PbCrO₃ (R-3)
functional: r²SCAN+rVV10
ΔE_f: -1.8 eV per atom

MoRuB₄ (Pmmn)
functional: r2SCAN meta-GGA
ΔE_f: -0.4 eV per atom

GdCoIr4 (P63/mmc)
functional: r2SCAN meta-GGA
ΔE_f: -0.3 eV per atom

La₂Zn₆Ge₃ (P-62m)
functional: DFT (PBE)
ΔE_f: -0.5 eV per atom

Re₂B₃ (P6₃/mmc)
functional: DFT (PBE)
ΔE_f: -0.4 eV per atom

NaTl₂BiF₆ (C2/m)
functional: r²SCAN+rVV10
ΔE_f: -2.4 eV per atom

Fe₃OsO₈ (Cmmm)
functional: r²SCAN+U
ΔE_f: -1.5 eV per atom

YSc₂UO₆ (Pmc2₁)
functional: r2SCAN meta-GGA
ΔE_f: -3.7 eV per atom

CoPt₃O₆ (Cmmm)
functional: r2SCAN meta-GGA
ΔE_f: -0.8 eV per atom

Mn3Os (Cmcm)
functional: r2SCAN meta-GGA
ΔE_f: -0.1 eV per atom

BaPt₃Ga₄ (P4/mmm), spin-unpolarized
functional: r2SCAN meta-GGA
ΔE_f: -0.8 eV per atom

BiFeO3 (Cc)
functional: r²SCAN+U
ΔE_f: -1.5 eV per atom

Ba2CuSbO6 (P4/mmm)
functional: r2SCAN meta-GGA
ΔE_f: -2.0 eV per atom

KSr₂Tl (Fm-3m)
functional: r2SCAN meta-GGA
ΔE_f: -0.2 eV per atom

BiTaO₄ (P2/c)
functional: r2SCAN meta-GGA
ΔE_f: -2.4 eV per atom

Ni2BeSi (P21)
functional: DFT (PBEsol)
ΔE_f: -0.6 eV per atom

Y₂MgRu₃ (R-3m)
functional: r2SCAN meta-GGA
ΔE_f: -0.2 eV per atom

KFe2O4 (C2/m)
functional: r²SCAN+U
ΔE_f: -1.6 eV per atom

Mo₆Co₆C (Fd-3m)
functional: r2SCAN meta-GGA
ΔE_f: 0.0 eV per atom

TlSbO₃ (R-3)
functional: r2SCAN meta-GGA
ΔE_f: -1.4 eV per atom

K₂WBr₆ (P2₁/c)
functional: r²SCAN+U
ΔE_f: -1.3 eV per atom
experimental value: K2WBr6 (phase not stated): formation enthalpy -1085 kJ/mol (single crystal, 298 K)

RbLa₃O₄F₂ (P-3m1)
functional: HSE06 hybrid DFT
ΔE_f: -3.5 eV per atom

Fe2CuGe2 (Pmma)
functional: DFT (PBE)
ΔE_f: -0.1 eV per atom

BaYbTe4 (P4/nbm)
functional: DFT (PBE)
ΔE_f: -1.1 eV per atom